Formula  Space group  Theory  Result
ZnWO3  R-3c  r2SCAN meta-GGA  electronic density of states near the Fermi level (within about 0.2 eV) 0.446 states/eV per atom
cubic palladium dioxide (PdO2)  No. 225  DFT (PBEsol)  electronic density of states near the Fermi level (within about 0.2 eV) 0.587 states/eV per atom; ⟨vF⟩ 4.059 10⁵ m/s; total energy with respect to the rutile-type structure 199.5 meV per atom